Simulation summary

A Rh-on-In substitution in fluorite-type AuIn2 (1/16 substitution) was studied in DFT-r2SCAN (remark: doubtful), where its substitution energy equals 1.24 eV.

Ta substituting for Sn in MnCo2Sn [Fm-3m] (1 in 8) was studied in DFT-PBEsol, where its substitution energy equals -0.36 eV.

Within MS-B86bl, a Se-on-As substitution in La2AsSb [R-3m] (1/7 substitution) (remark: doubtful: it includes the strain energy of another functional's geometry) is found to have a substitution energy of -1.21 eV.

Within DFT-HSE06, a Sc-on-Ta substitution in tantalum pentoxide (Ta2O5) [Cmmm] (1/12 substitution) (remark: doubtful: it includes the strain energy of another functional's geometry) is found to have a substitution energy of 4.30 eV.

Within DFT-r2SCAN, a N-on-C substitution in tantalum niobium carbide (Ta4NbC4) [I4/m] (1/16 substitution) is found to have a substitution energy of -0.72 eV.

Within BEEF-vdW, a Mo-on-Ti substitution in L21 TiPd2Al (1/8 substitution) is found to have a substitution energy of 2.13 eV.

A vanadium-on-Mn substitution in manganese monoboride (MnB) [I4_1/amd] (1/16 substitution) was studied in PET-OMat-S (machine-learned potential), where its substitution energy equals -0.43 eV.

An Au-on-Zn substitution in Zr5ZnSn3 intermetallic [P6_3/mcm] (1/4 substitution) was studied in DFT-PBEsol, where its substitution energy equals -0.06 eV.